Calculated properties

We ran DFT-r2SCAN on NbAu4 [I4/m] (-1.6% axial strain in the [001] direction) and found that its lowest zone-center optical phonon frequency (negative if imaginary) is 75.42 cm^-1.